DFT results

compound, symmetry, case, theory, remark, electron affinity [eV]
InAl₂BAs₄, "R3m, no. 160", "(112̄0) slab, d_slab = 3.9 Å", HSE06, -, 3.5
ordered Cd₀.₈Zn₀.₂S₀.₈Se₀.₂, "Imm2, no. 44", "(010) slab, d_slab = 8.1 Å", r²SCAN, -, 4.1
LiLuTe2, R-3m, "(11-20) surface, 10.5 Å film", r²SCAN, -, 3.6
ordered HfSe₁.₅Te₀.₅, "Pm, no. 6", "isolated sheet, 2-layer slab", r2SCAN+rVV10, doubtful, 5.0